formula	case	functional	remark	result
a-HfO2/a-In2O3 stack	O atom (bonded to 1 H at 0.97 Å and 3 In at 2.11 to 2.35 Å; bonded to the added H; 2.3 Å into the amorphous In2O3 from the interface) at an O vacancy with added NH (charge +5; spin moment 1 μB; 1.3 Å into the amorphous In2O3 from the interface) in a stack	PBEsol ΔSCF on HSE06 geometries	atoms' shifts narrowly missed their lab check; one small model of the interface; includes a wider rearrangement of the stack; atoms move off their sites; the passivant doesn't stay bonded at the defect	initial-state component of the O 1s CLS vs. the same atom in the defect-free cell 1.44 eV; final-state term of ΔEB(O 1s) relative to the same atom in the defect-free model 0.75 eV
clean anatase TiO2(101)	O atom (bonded to C) of intact adsorbed CO, coverage = 0.86/nm2	r2SCAN ΔSCF on r2SCAN+rVV10 geometries	-	O 1s BE shift from the substrate line (initial-state part only) 3.24 eV
SiO2-covered Si(001)	added O atom (bonded to 2 Si at 1.64 to 1.65 Å with an angle of 136°; 0.7 Å into the Si from the interface) at a Si dangling bond (backed by three Si, a model of the Pb1 centre) with added O (charge 0; spin moment 1 μB; 0.6 Å into the Si from the interface) in a stack	PBEsol ΔSCF on HSE06 geometries	atoms' shifts narrowly missed their lab check; one small model of the interface; the defect has rebonded away from its first site; includes this model's interface dipole	O 1s ΔBE (initial-state part, ref. mean BE inside a-SiO2 without the defect) 0.03 eV; final-state contribution to the O 1s core-level shift relative to the mean line inside defect-free amorphous SiO2 -1.61 eV
(101) face of alpha-cristobalite SiO2 carrying 4.9 hydroxyls per square nanometre as single silanols	O atom (in C3H9O4Si; bonded to H and O; donating an H bond to O) of the adsorbed product of the step O-SiHMe(OEt)* + O3 → O-SiMe(OEt)(OOOH)* (earlier: SiHMe(OEt)2 binds at O-H and loses OEt as EtOH), coverage = 0.61/nm2	r2SCAN ΔSCF on r2SCAN+rVV10 geometries	its lab check passed, but had no case like this; the product may have lower forms	O 1s BE shift from the substrate line (initial-state part only) 1.68 eV
clean h-La2O3(0001) surface	surface O atom (bonded to 4 La; 0.7 Å below the adsorbate-free surface's top heavy atom) beside intact adsorbed aniline, coverage = 0.83/nm2	r2SCAN ΔSCF on r2SCAN+rVV10 geometries	its lab check passed, but had no case like this; the substrate's O line converged slowly	O 1s BE shift from the substrate line (initial-state part only) -0.23 eV
a-Al2O3/a-InGa3Zn2O8 stack	O atom (bonded to 3 Al at 1.79 to 1.82 Å; 2.6 Å from the defect's centre; 5.3 Å into the amorphous Al2O3 from the other interface) at an O vacancy with added N (charge 0; spin moment 1 μB; 5.2 Å into the amorphous Al2O3 from the interface) in a stack	PBEsol ΔSCF on HSE06 geometries	atoms' shifts narrowly missed their lab check; one small model of the interface; includes a wider rearrangement of the stack	O 1s ΔBE (initial-state part, ref. mean BE inside a-Al2O3 without the defect) -0.08 eV; final-state contribution to the O 1s core-level shift relative to the mean line inside defect-free amorphous Al2O3 -0.11 eV
distorted, bare (100) slab of cubic TaN	O atom (bonded to C and Si) of intact adsorbed Si(OEt)4, coverage = 0.65/nm2	r2SCAN ΔSCF on r2SCAN+rVV10 geometries	not checked against measurements; the thin slab distorts; the surface is metastable, as it has a lower form; the slab is probably too thin, so it may be 0.4 eV off	initial-state part of the O 1s shift (relative to O bonded to C and Si in gaseous Si(OEt)4, after adding the adsorbate-free surface's work function) 0.93 eV
uncovered (111) face of copper	O atom (in C11H10Co2O5; bonded to C; O-C 1.14 Å) of the adsorbed product of the step CCTBA → CO* + C11H10Co2O5* (CCTBA dissociates at its Co-C bond), coverage = 1.14/nm2	r2SCAN ΔSCF on r2SCAN+rVV10 geometries	not checked against measurements; the product may have lower forms	initial-state part of the O 1s shift (relative to O bonded to C in gaseous CCTBA, after adding the adsorbate-free surface's work function) 0.38 eV
a-HfO2/a-SiO2 stack	O atom (bonded to 3 Hf at 1.97 to 2.09 Å; 3.8 Å from the defect's centre; 3.2 Å into the amorphous HfO2 from the other interface) at an O vacancy (charge +1; spin moment 1 μB; 5.5 Å into the amorphous HfO2 from the interface) in a stack	PBEsol ΔSCF on HSE06 geometries	atoms' shifts narrowly missed their lab check; one small model of the interface	initial-state component of the O 1s CLS vs. the same atom in the defect-free cell 0.33 eV; final-state term of ΔEB(O 1s) relative to the same atom in the defect-free model -0.07 eV
hydroxylated (-111) face of monoclinic-phase HfO2 bearing 2.3 terminal and 2.3 bridging OH groups per square nanometer	O atom (in CH3O3S; bonded to S; accepting an H bond from O) of the adsorbed product of the step OH* + MeSO3H → O3SMe* + H2O, coverage = 0.76/nm2	r2SCAN ΔSCF on r2SCAN+rVV10 geometries	not checked against measurements; the product may have lower forms	initial-state part of the O 1s shift (relative to O bonded to S in gaseous MeSO3H) 0.32 eV
monoclinic ZrO2(-111) hydroxylated to 4.5 bridged OH groups/nm²	O atom (in C9H17N2O3Zr; bonded to H and O; accepting an H bond from O, donating an H bond to O) of the adsorbed product of the step O-Zr(C5H5)(NMe2)2* + O3 → O-Zr(C5H5)(NMe2)(NMeCH2-OOOH)* (earlier: ZrCp(NMe2)3 binds at O-H and loses NMe2 as HNMe2), coverage = 0.75/nm2	r2SCAN ΔSCF on r2SCAN+rVV10 geometries	not checked against measurements; the product may have lower forms	initial-state contribution to the O 1s core-level shift relative to O bonded to O in gas-phase O3 -1.14 eV
SiO2/Si0.75Ge0.25(001) stack with the Si0.75Ge0.25 coherently strained to silicon	O atom (bonded to 2 Si at 1.59 to 1.70 Å with an angle of 163°; 2.4 Å from the defect's centre; 0.4 Å into the Si0.75Ge0.25 from the interface) at a Ge vacancy (charge -1; spin moment 1 μB; 2.1 Å into the Si0.75Ge0.25 from the interface) in a stack	PBEsol ΔSCF on HSE06 geometries	atoms' shifts narrowly missed their lab check; one small model of the interface; the alloy is an ordered stand-in; includes this model's interface dipole	O 1s ΔBE (initial-state part, ref. mean BE inside a-SiO2 without the defect) -0.92 eV; final-state contribution to the O 1s core-level shift relative to the mean line inside defect-free amorphous SiO2 -1.11 eV
a-Hf0.5Zr0.5O2/a-SiO2 stack	O atom (bonded to 3 Zr at 2.06 to 2.13 Å; 3.1 Å from the defect's centre; 5.5 Å into the amorphous Hf0.5Zr0.5O2 from the interface) at interstitial H (charge -2; spin moment 1 μB; 4.5 Å into the amorphous Hf0.5Zr0.5O2 from the interface) in a stack	PBEsol ΔSCF on HSE06 geometries	atoms' shifts narrowly missed their lab check; one small model of the interface; includes a wider rearrangement of the stack	O 1s ΔBE (initial-state part, ref. mean BE inside a-Hf0.5Zr0.5O2 without the defect) -0.42 eV; final-state contribution to the O 1s core-level shift relative to the mean line inside defect-free amorphous Hf0.5Zr0.5O2 -0.04 eV
OH-terminated MgO(111) with a bridging OH density of 13.1 nm⁻²	O atom (in C5H5MgO3; bonded to 2 O) of the adsorbed product of the step O-Mg(C5H5)* + O3 → O-Mg(C5H5O3)* (earlier: MgCp2 binds at O-H and loses Cp as CpH), coverage = 1.09/nm2	r2SCAN ΔSCF on r2SCAN+rVV10 geometries	its lab check passed, but had no case like this; the product may have lower forms	O 1s BE shift from the substrate line (initial-state part only) 4.95 eV
(0001)-oriented α-Al2O3 with its surface hydroxylated to 15.3 bridging OH per nm²	O atom (in C3NiO3; bonded to C; one of 3 alike) of the adsorbed product of the step Ni(CO)4 → Ni(CO)3* + CO, coverage = 0.73/nm2	r2SCAN ΔSCF on r2SCAN+rVV10 geometries	not checked against measurements; the product may have lower forms	O 1s BE shift, initial-state part (reference: O bonded to C in gas-phase Ni(CO)4) -1.14 eV